{"formula": "gaseous Co(OAc)3⁺", "case": "doublet, cation of: tris(acetato)cobalt", "xc": "PBE0-D3(BJ)//ωB97X-D3(BJ)", "electronic energy of the quartet relative to the doublet [eV]": 0.61}